Q: What does r2SCAN meta-GGA give for Y2ScP3 (space group P-3m1)?
A: The real part ε$_1$ of the complex permittivity for 633 nm light is 8.0 and the imaginary part of the dielectric function at 633 nm is 11.

Q: What does r2SCAN+rVV10 give for K3Bi3PuS8 (space group R-3m)?
A: The m$_e$* in the ab plane is 16 mₑ and the effective electron mass in the c direction is 7.2 mₑ.

Q: What does r2SCAN meta-GGA give for PdMgSi (space group P2$_1$/c, No. 14)?
A: The ratio of absorption cross-section to particle volume for a small sphere suspended in water at wavelengths of 400 to 700 nm is 17 μm²/μm³ and the ratio of absorption cross-section to particle volume for a small sphere suspended in water at wavelengths of 700 to 1350 nm is 5.3 μm²/μm³.

Task: estimate the r2SCAN meta-GGA result for Ta5CrRu4 (space group P4/mmm).
Answer: ratio of absorption cross-section to particle volume for a small sphere suspended in water at wavelengths of 400 to 700 nm 8.5 μm²/μm³ and ratio of absorption cross-section to particle volume for a small sphere suspended in water at wavelengths of 700 to 1350 nm 4.0 μm²/μm³